First-principles data

| Formula | Symmetry | System | Functional | Result |
|---|---|---|---|---|
| ordered Ta0.125Nb0.875C | #10 | - | PBEsol | shortest distance from Nb to its first shell of neighbours 2.221 Å; longest distance from Nb to its first shell of neighbours 2.231 Å |
| K2Mn2O3 | #14 | - | PBE | volume 16.6 Å³ per atom |
| CsNaCrO3 | #63 | - | r²SCAN | calculated gap between filled and empty bands at the mesh's k-points, which can be wider than the band gap (0 if under 0.1 eV) 0.22 eV |
| GaAl2As2P | #8 | +3.6% uniaxial strain parallel to [100] | HSE06@PBE | calculated smallest direct gap 2.043 eV |
| ordered Hf0.5Zr0.5Ni3 | #187 | - | PBEsol | density of states within about 0.2 eV of the Fermi level 0.254 states/eV per atom |
| Hf2TiSiO8 | #119 | -2.4% uniaxial strain parallel to [110] | PET-OMat-S (machine-learned potential) | volume 11.6 Å³ per atom |
| BaPd2Sb2 | #123 | - | LDA | density of states within about 0.2 eV of the Fermi level 0.402 states/eV per atom |
| MnFe2Co4Ni5 | #47 | +2.4% uniaxial strain parallel to [001] | PBEsol | density of states within about 0.4 eV of the Fermi level 1.049 states/eV per atom; spin polarisation near the Fermi level -19.81 %; largest spin moment on one atom 2.703 μB; uniaxial stress, positive in tension 3.920 GPa |